Simulation summary

crystal; space group; system; functional; distance from the C atom to its nearest neighbour, O (charge 0) [Å]; displacement of the C atom from the lattice site (charge 0) [Å]; distance from the C atom to its nearest neighbour, O (charge -1) [Å]; displacement of the C atom from the lattice site (charge -1) [Å]
triclinic ordered Hf0.5Zr0.5O2; P-1; C substituting for Hf, ordered alloy; DFT (r2SCAN); 1.28; 1.31; 1.36; 1.05
monoclinic ZrO2; P2_1/c; C substituting for Zr; DFT (r2SCAN); 1.28; 1.31; 1.36; 1.05